Calculated properties

F interstitial at the coincidence-lattice interface between Si-terminated CoSi2(111) and Ru(0001), one solute atom per 0.86 nm², matched at 7:13 surface cells, rotated by 5.2°, Ru strained by 2% and 2%; RPBE (remark: not checked against measurements; an idealized interface, with no sites tried inside the Ru); segregation energy from its most stable form, which pushes one Co off its site into an interstice, in bulk CoSi2 (negative if bound) (most stable site): -0.51 eV
zinc-blende ZnS(110) slab bearing two intact H2S, one SH and one H for every three surface Zn atoms, band of the symmetric S-H stretch of hydrogen-bonded SH2 bonded to Zn (one mode per cell) at the reacting site after the step S-H* + MoO2Cl2 → S-MoO2Cl* + HCl, 1.2 nm² cell; rev-vdW-DF2 (remark: not checked against measurements; the product may have lower forms); I_IR per cell (E ⊥ surface): 7.1 km/mol
gas-phase dissociation Ge(hmds)2 → Ge(hmds) + hmds, hmds: bis(trimethylsilyl)amido; PBE0-D3(BJ)//ωB97X-D3(BJ) (remark: not checked against measurements); bond dissociation energy (BDE) at 0 K: 3.47 eV
GaN capped with SiO2 on its polar surfaces, O atom (bonded to 2 Si at 1.61 Å with an angle of 173°; 3.1 Å from the defect's centre; 2.5 Å into the amorphous SiO2 from the interface at the Ga face (0001) of GaN) at a Ga dangling bond (backed by three N) with added F (charge 0; at the interface at the Ga face (0001) of GaN) in a stack; HSE06 ΔSCF (remark: atoms' shifts narrowly missed their lab check; one small model of the interface); O 1s CLS vs. the same atom with the defect absent: -0.15 eV